Within PBEsol, Zr substituting for Lu in rock-salt LuSe in Fm-3m (1 in 16) is found to have a density of states within about 0.4 eV of the Fermi energy of 0.516 states/eV per atom.

Boron at the carbon position (next to 1 Si) in Pt2Si3C3Sn2 in P3m1 (substitution level 1/12) was studied in r2SCAN, where its density of states within about 0.4 eV of the Fermi energy equals 0.219 states/eV per atom.

Within LDA, a substitutional tantalum dopant (11-fold site) in ω-Ti (substitution level 1/36) is found to have a density of states within about 0.4 eV of the Fermi energy of 1.106 states/eV per atom.

A neutral niobium monovacancy in HfZrNb2O8 in Pmm2 (periodic cell with 24 atoms) was studied in PBEsol, where its density of states within about 0.4 eV of the Fermi energy equals 0.225 states/eV per atom.

Sb substituting for Co in CoSe in P-3m1 (1 in 18) was studied in r2SCAN, where its density of states within about 0.4 eV of the Fermi energy equals 0.450 states/eV per atom, its spin polarization near the Fermi level equals 27.33 % and its largest single-site spin moment (m_max) equals 1.491 Bohr magnetons.

A neutral tin monovacancy (site 1 of 2) in Ag11CuSn4 in Fmm2 (periodic cell with 32 atoms) was studied in PBE, where its density of states within about 0.4 eV of the Fermi energy equals 0.287 states/eV per atom.

RuNiSi2 in P4/mmm was studied in PBEsol, where its density of states within about 0.4 eV of the Fermi energy equals 0.369 states/eV per atom.

Within PBE+D3(BJ), a neutral selenium-on-platinum antisite defect in ZrPtSe3Te in P3m1 (periodic cell with 24 atoms) (remark: doubtful: the average over energy may be far from the value at the Fermi level itself, and can even change the other way) is found to have a density of states within about 0.4 eV of the Fermi energy of 0.282 states/eV per atom.